First-principles data

Al2HgS4 in I-4, no. 82, Si substituting for Al (site 1 of 2), 1 of 10 replaced
functional: GGA-PBEsol
energy of substitution: 2.23 eV

Sn3Te in P4/mmm, no. 123, Pb substituting for Sn (next to 4 Sn and 2 Te), 1 of 24 replaced
functional: optPBE-vdW
remark: doubtful: it includes the strain energy of another functional's geometry
energy of substitution: 0.03 eV

ZnCd5Se5Te in Pmm2, no. 25, Tl substituting for Cd (site 5 of 5), 1 of 10 replaced
functional: r2SCAN+D3(BJ)-ATM
remark: doubtful: it includes the strain energy of another functional's geometry
energy of substitution: 1.39 eV

NiLiK2F6 in Fm-3m, no. 225, Sr substituting for K, 1 of 6 replaced
functional: r²SCAN
remark: doubtful
energy of substitution: -5.24 eV

PdTiGe in P31m, no. 157, Ru substituting for Pd, 1 of 9 replaced
functional: r²SCAN
energy of substitution: 0.22 eV

ZnN2F2 in C2/m, no. 12, C substituting for N, 1 of 14 replaced
functional: rVV10
energy of substitution: 4.22 eV

GaIn2Cu3Se6 in C2, no. 5, Cd substituting for Cu (site 2 of 4), 1 of 6 replaced
functional: GGA-PBEsol
energy of substitution: 0.32 eV

Cr2Ta4C3 in P3m1, no. 156, W substituting for Ta (site 4 of 4), 1 of 16 replaced
functional: WC
remark: doubtful: it includes the strain energy of another functional's geometry
energy of substitution: 0.65 eV